La2InGa (Fm-3m), (110) surface, 10.8 Å film
functional: DFT-HSE06
mean density of states in a window of roughly ±0.2 eV centred on EF: 0.529 states/eV per atom

Nb₂WTiO₈ (Cmmm), (010) facet, 10.3 Å film
functional: DFT-PBEsol
mean density of states in a window of roughly ±0.2 eV centred on EF: 0.522 states/eV per atom

PtSn2V2Se10 (Cm), sheet, 1 layer
functional: DFT (LDA)
remark: not the ground state
mean density of states in a window of roughly ±0.2 eV centred on EF: 0.582 states/eV per atom
degree of spin polarisation around EF: 59.20 %
maximum site-projected spin moment: 1.038 Bohr magnetons

MgLaCuZn (F-43m)
functional: DFT-PBEsol
mean density of states in a window of roughly ±0.2 eV centred on EF: 0.485 states/eV per atom
avg. Fermi velocity vF: 4.404 10⁵ m/s
Voigt–Reuss–Hill shear modulus: 25.96 GPa
E_VRH: 68.54 GPa
c11: 98.71 GPa
c12: 45.87 GPa

CoAu₃Cu₂Sn₆ (C2/m), (100) facet, 6.5 Å film
functional: DFT-r2SCAN
mean density of states in a window of roughly ±0.2 eV centred on EF: 0.505 states/eV per atom

Cu₄Al (P3̄m1), (101̄1) facet, 9.0 Å film
functional: vdW-DF3-opt1
mean density of states in a window of roughly ±0.2 eV centred on EF: 0.378 states/eV per atom

gold (R3̄m), (0001) facet, 7.1 Å film
functional: r2SCAN+SOC
mean density of states in a window of roughly ±0.2 eV centred on EF: 0.319 states/eV per atom

CuGeAsS (R3m), (112̄0) facet, 5.7 Å film
functional: DFT-PBEsol
mean density of states in a window of roughly ±0.2 eV centred on EF: 0.363 states/eV per atom

Y2NiGe6 (Amm2), (010) surface, 5.9 Å film
functional: DFT-HSE06
mean density of states in a window of roughly ±0.2 eV centred on EF: 0.412 states/eV per atom

Ba₂YS₃ (P3̄m1), (112̄0) facet, 12.5 Å film
functional: r2SCAN+rVV10
mean density of states in a window of roughly ±0.2 eV centred on EF: 0.423 states/eV per atom

Ba₃Mg₂ (P4/mmm), (110) facet, 6.0 Å film
functional: DFT-HSE06
mean density of states in a window of roughly ±0.2 eV centred on EF: 1.097 states/eV per atom

Fe₅B₂ (Cmmm), (100) facet, 7.2 Å film
functional: DFT-r2SCAN
mean density of states in a window of roughly ±0.2 eV centred on EF: 0.557 states/eV per atom
degree of spin polarisation around EF: -43.23 %
maximum site-projected spin moment: 3.198 Bohr magnetons

Mo₄GaGeC₂ (P6̄m2)
functional: DFT (LDA)
mean density of states in a window of roughly ±0.2 eV centred on EF: 0.533 states/eV per atom

SrNi4P2 (P42/mnm), (001) surface, 8.7 Å film
functional: DFT-r2SCAN
mean density of states in a window of roughly ±0.2 eV centred on EF: 0.852 states/eV per atom

gallium-III (I4/mmm), (100) facet, 11.2 Å film
functional: DFT (LDA)
remark: doubtful
mean density of states in a window of roughly ±0.2 eV centred on EF: 0.452 states/eV per atom

MnFe₂Ga (Fm3̄m), (110) facet, 6.0 Å film
functional: DFT-PBEsol
remark: not the ground state
mean density of states in a window of roughly ±0.2 eV centred on EF: 1.532 states/eV per atom
degree of spin polarisation around EF: 12.06 %
maximum site-projected spin moment: 1.911 Bohr magnetons

AgCu (Cmmm), (001) facet, 9.6 Å film
functional: DFT-r2SCAN
remark: doubtful: the k-mesh, or the interpolation on it, may be too coarse
mean density of states in a window of roughly ±0.2 eV centred on EF: 0.361 states/eV per atom

Nb₄RhPt₃ (P4/mmm), (110) facet, 9.9 Å film
functional: DFT-HSE06
mean density of states in a window of roughly ±0.2 eV centred on EF: 0.697 states/eV per atom

Sc2VC2 (C2/c), (010) surface, 4.8 Å film
functional: DFT-HSE06
mean density of states in a window of roughly ±0.2 eV centred on EF: 0.670 states/eV per atom

UTcC2 (Pnma), (001) surface, 16.4 Å film
functional: DFT-HSE06
mean density of states in a window of roughly ±0.2 eV centred on EF: 0.635 states/eV per atom

La₆RhCo₂ (P3̄1m), (112̄0) facet, 3.5 Å film
functional: DFT-r2SCAN
mean density of states in a window of roughly ±0.2 eV centred on EF: 1.219 states/eV per atom

TiFe₂Rh (F4̄3m), (110) facet, 4.2 Å film
functional: DFT-r2SCAN
remark: doubtful
mean density of states in a window of roughly ±0.2 eV centred on EF: 0.810 states/eV per atom
degree of spin polarisation around EF: -49.75 %
maximum site-projected spin moment: 3.030 Bohr magnetons

Co₂Pt₂Ni₃ (C2/m)
functional: PBEsol+SOC
mean density of states in a window of roughly ±0.2 eV centred on EF: 1.117 states/eV per atom
maximum site-projected spin moment: 1.753 Bohr magnetons
magnitude of the largest atomic orbital magnetic moment: 0.081 Bohr magnetons

Pt₃Ag₂ (R3̄m), (101̄1) facet, 4.8 Å film
functional: DFT-HSE06
mean density of states in a window of roughly ±0.2 eV centred on EF: 0.580 states/eV per atom